Simulation summary

When Ca3AgSn3Bi2 [P-62m] is calculated with r2SCAN+rVV10, the ρλ along the worst axis is 23.5 ×10⁻¹⁶ Ω m².

When La6CoPt2Br3 [C2/m] is calculated with r2SCAN+rVV10, the ρλ along the worst axis is 152 ×10⁻¹⁶ Ω m² and the spin polarization of the current is -11 %.

We ran DFT (r2SCAN) on Y3ScAu4 [P4/mmm] and found that its ρλ along the worst axis is 16.0 ×10⁻¹⁶ Ω m².

We ran DFT (r2SCAN) on Pd4Cu4Au [I4/mmm] and found that its ρλ along the worst axis is 9.60 ×10⁻¹⁶ Ω m².

We ran DFT (r2SCAN) on Li2CeFeH8 [P2/m] and found that its ρλ along the worst axis is 803 ×10⁻¹⁶ Ω m² and its spin polarization of the current is 100 %.

When ZrTi5Al3 [P63/mcm] is calculated with DFT (r2SCAN), the ρλ along the worst axis is 31.8 ×10⁻¹⁶ Ω m².

When Sc2RuCu [P4/mmm] is calculated with DFT (r2SCAN), the ρλ along the worst axis is 11.5 ×10⁻¹⁶ Ω m².

We ran DFT (r2SCAN) on Ca3LaIn4 [R-3m] and found that its ρλ along the worst axis is 18.7 ×10⁻¹⁶ Ω m².